Simulation summary

Sc4PdCu2Ga in R-3m by DFT (r2SCAN) -> atomic volume 17.7 Å³/atom
ordered TiS₁.₅Se₀.₅ in Pm by DFT (LDA) -> DOS within ~0.2 eV of E_F 0.217 states/eV per atom
AmBr₃ in P6₃/m by DFT-PBEsol -> minimum optical phonon frequency ω_min at the Γ point (imaginary modes negative) 55.52 cm^-1
Co₄FePd in Cm by MACE-MPA-0 (machine-learned potential) -> minimum optical phonon frequency ω_min at the Γ point (imaginary modes negative) 100.1 cm^-1
O₃SiZn ilmenite by WC -> Hill Young's modulus E_H 204.1 GPa, C11 426.8 GPa, C12 161.0 GPa, C13 104.8 GPa, C33 317.7 GPa
ZrTi4Se10 in P-3m1, on the lattice of ZrTi4S10 by r2SCAN+D3(BJ) -> ⟨d_NN⟩ 2.533 angstrom, avg. NN distance at the Se site (3 neighbors) 2.533 angstrom
ordered SrNiSn₀.₅Si₁.₅ in Cm by DFT-PBEsol -> atomic volume 19.2 Å³/atom
Al₂CoGa in Cmcm by hybrid DFT (HSE06) (remark: without LO-TO splitting) -> ω_max(Γ) 406 cm^-1
LiCN in Pnma by hybrid DFT (HSE06) -> average electron effective mass 1.33 mₑ
C₄MoZr₃ in I4/mmm by DFT-PBEsol (remark: without LO-TO splitting) -> ω_max(Γ) 635 cm^-1
Au2AlBSe4 in I-4, on the lattice of Ag2AlBSe4 by DFT-PBEsol -> computed band gap E_g 0.22 eV
CsCl-type InPd by hybrid DFT (HSE06) -> atomic volume 17.5 Å³/atom
F₇PSn in P1̄ by optPBE-vdW (remark: doubtful) -> hole conductivity effective mass (directional harmonic mean) 4.483 mₑ
MgLa2Zn3 in P4/mmm, +4.5% shear strain between [110] and [001] by rev-vdW-DF2 -> DOS within ~0.2 eV of E_F 0.779 states/eV per atom
Cu₄P₃Sr in P4/mmm by BLYP -> atomic volume 17.0 Å³/atom
ordered SnSi₀.₅Ge₂.₅C in Cm, +2% biaxial strain in the (001) plane by DFT (r2SCAN) -> DOS within ~0.2 eV of E_F 0.072 states/eV per atom, energy difference ΔE with respect to the unstrained lattice 7.685 meV atom⁻¹, average of the two in-plane principal stresses (tension taken as positive) 3.151 GPa
Ta2NbW5 in Cmmm by SOGGA -> DOS within ~0.4 eV of E_F 0.521 states/eV per atom, energy relative to the ordered I4/mmm structure 6.364 meV atom⁻¹
Mo4Co3Ni3 in P3m1 by N12 -> DOS within ~0.2 eV of E_F 1.161 states/eV per atom, spin polarization P close to the Fermi level -33.90 %, largest single-site spin moment (m_max) 1.650 μB
ordered Zr₀.₅Ti₀.₅SeHBr in R3m, -2.25% biaxial strain in the (0001) plane, other dimensions held by DFT (LDA) -> computed E_g^dir 1.385 eV
NaBaTiBiO6 in F-43m, on the lattice of NaSrTiBiO6 by hybrid DFT (HSE06) -> computed band gap E_g 2.61 eV
Ag₈Sn₃ in C2/m by DFT (r2SCAN) -> compression modulus 85 GPa
C₅H₅NO in P4₁2₁2 by DSH -> computed band gap E_g 6.16 eV
Al₂Se₅ in C2/m by TASK -> hole conductivity effective mass (directional harmonic mean) 0.871 mₑ
MnPd2PtNi4 in P4/mmm by hybrid DFT (HSE06) -> transverse acoustic velocity v_T in polycrystalline form 2.498 km/s, Debye temperature Θ_D from the average sound velocity 348.1 K